DFT results

According to optB88-vdW, W₃Te₅Se [Cm] has a ΔE_f of -0.12 eV atom⁻¹.

According to HSE06, ordered Cd₀.₇₅Zn₀.₂₅Se₀.₅Te₀.₅ [P3m1] has a calculated lowest direct band-gap energy E_dir of 1.136 eV.

According to HSE06, W₂B [I4/mcm] (biaxially strained by -1.5% in the (110) plane) has a calculated E_gap of 0.00 eV. Experiment gives unstrained W2B (I4/mcm) a band gap of 0 eV (a metal, no gap).

According to rVV10, PtCuCaSi₂ [I-4m2] (biaxially strained by +1.2% in the (001) plane) has a near-Fermi-level density of states (DOS, window half-width ≈ 0.2 eV) of 0.451 states/eV per atom, an E_strained − E_unstrained of 1.987 meV atom⁻¹ and an average in-plane normal stress (+ tensile, − compressive) of 1.566 GPa.

At the PBEsol level, RuFeSi₂ [P4/mmm] shows a speed of sound (shear waves, polycrystal) of 3.821 km s⁻¹ and a Debye temperature from elastic wave velocities of 565.2 K.

At the PBEsol level, PdCa₅ [P-62m] shows a near-Fermi-level density of states (DOS, window half-width ≈ 0.2 eV) of 0.859 states/eV per atom.

According to rVV10, GaScSb₂Te₆ [R3m] has a lowest zone-centre optic mode frequency (negative when imaginary) of -33.69 1/cm.

At the r²SCAN level, BiIn₂Au₂Sb [P-4m2] (+3% equibiaxial strain in (001), other strain components zero) (remark: without LO-TO splitting) shows a highest Γ-point phonon frequency of 114 1/cm.